GeSi5N8 in Pm, #6, neutral nitrogen self-interstitial, 28-atom cell
functional: PBE
largest shift of a host atom: 0.180 Å

In2Ga2As3Sb (010) surface in Cm, #8, 8.5 Å film
functional: PBEsol
electron affinity: 3.95 eV

InSbTe3, atomically thin sheet
functional: PBE+D3(BJ)
ionization potential: 5.04 eV

Na3YCl6 (11-20) surface in R-3, #148, 3.5 Å film
functional: HSE06@PBE
electron affinity: 1.97 eV

As2Sb2S3Te3 in C2/m, #12
functional: PBE
volume: 28.6 Å³ per atom

HfS2 (110) surface in I-42d, #122, 5.8 Å film
functional: PBEsol
remark: doubtful: the cells may differ in a second way, such as a distortion that only some of them made, so their differences needn't come from the stated change
ionization potential: 6.57 eV

SrPbRu2O6 in I-42m, #121
functional: RPBE
density of states within about 0.4 eV of the Fermi level: 0.573 states/eV per atom
spin polarisation near the Fermi level: -22.65 %
largest spin moment on one atom: 1.003 μB

Cu2Se in Cmcm, As substituting for Se, 6.25% As
functional: r2SCAN
density of states within about 0.4 eV of the Fermi level: 0.089 states/eV per atom

CuO in P4_2/mmc, #131, chlorine at the oxygen position, under +1% of biaxial strain in the (001) plane, 6.25% Cl
functional: PBE
density of states within about 0.4 eV of the Fermi level: 0.599 states/eV per atom

Pt3Au2Cu in C2/m
functional: PBEsol
formation energy: -0.04 eV per atom

Cs3As2I9 in P-3m1, #164
functional: LAK
mean electron effective mass: 0.25 electron masses

Ge3Si3N8 in P-6, #174, neutral silicon vacancy, 28-atom cell
functional: HSEsol
remark: doubtful: the moment doesn't fit the electron count, so bands are partly filled on this k-mesh
calculated widest gap near the Fermi level: 1.723 eV
calculated gap between filled and empty levels: 0.000 eV
net spin moment of the cell: 3.251 μB
largest spin moment on one atom: 0.790 μB

LaSi2TaO8 (100) surface in I-4m2, #119, 6.9 Å film
functional: PBE0@PBE
ionization potential: 8.84 eV

WMoS2Se2 in Cm, #8, atomically thin sheet, 1 layer
functional: PBE+D3(BJ)
cleavage energy: 0.55 J/m²

Ca4PAsI2 (010) surface in C2/m, #12, 10.9 Å film
functional: PBE
electron affinity: 2.55 eV

Sn2S3Se in C2/m, #12, atomically thin sheet, 2 layers
functional: r²SCAN+D3(BJ)
hole mass (harmonic mean over directions): 0.381 m_e

Cd2SnGeO6 in R3, #146, neutral germanium vacancy, 40-atom cell
functional: r2SCAN
mean outward shift of the defect site's first shell of neighbours: 0.121 Å
largest shift of a host atom: 0.612 Å

Ge5SiN8 in I-4, #82, neutral germanium vacancy (site 1 of 2), 28-atom cell, from the pure elements
functional: PBE
formation energy: 7.74 eV

Al3BAs4 in R3m, #160, neutral arsenic vacancy (site 4 of 4), 32-atom cell, from the pure elements
functional: PBE
remark: doubtful: it includes the strain energy of another functional's geometry
formation energy: 3.30 eV

NbSnS4 in P2/m, #10
functional: r²SCAN+D3(BJ)-ATM
volume: 22.0 Å³ per atom

SbNbS4 in P-6m2, W substituting for Nb, 8.33% W
functional: PBE+D3(BJ)
lattice constant a: 3.411 Å
lattice constant c: 12.04 Å
mean distance from the doped site to its 6 nearest neighbours: 2.443 Å
change in volume per atom: -0.093 %

AlB2P2As (11-20) surface in P3m1, #156, 7.0 Å film
functional: PBE+D3(BJ)
calculated band gap: 0.68 eV

Au2InGa2 (0001) surface in P6_3/mmc, #194, 19.3 Å film
functional: LDA
density of states within about 0.2 eV of the Fermi level: 0.388 states/eV per atom

ScInAlGaO6 in R3, #146
functional: r2SCAN
remark: doubtful: it includes the strain energy of another functional's geometry
formation energy: -2.71 eV per atom

Nb2Rh5Cu2Al5 in P4mm, #99, tin at the aluminum position (site 4 of 5), 10% Sn
functional: PBE
remark: doubtful: the average over energy may be far from the value at the Fermi level itself, and can even change the other way
density of states within about 0.4 eV of the Fermi level: 0.439 states/eV per atom

FeB (001) surface in Cmcm, #63, 4.4 Å film
functional: LDA
remark: doubtful: it includes the strain energy of another functional's geometry
surface energy: 3.74 J/m²

In3GaTe4 in I-42m, (100) surface, 8.3 Å film
functional: PBEsol
ionization potential: 4.96 eV

MoNiSi in F-43m, #216, aluminum at the silicon position, 1 in 8
functional: PBE
lattice constant a: 5.615 Å
mean distance from the doped site to its 4 nearest neighbours: 2.478 Å
change in volume per atom: 0.594 %

Sn2SiGeSe6S2, atomically thin sheet
functional: LDA
ionization potential: 6.16 eV

PtNiSi2 (010) surface in Pmn2_1, #31, 5.4 Å film
functional: PBE
mean distance to the nearest neighbour: 2.346 Å
distance between the film's outermost nuclei: 4.357 Å
shortest distance between two atoms: 2.294 Å

Hf3SnSe2S6 in C2/m, #12, atomically thin sheet, 2 layers
functional: r²SCAN+D3(BJ)
electron affinity: 6.30 eV

Ag3NbTeS3 in R3m, #160
functional: PBE
calculated band gap: 1.43 eV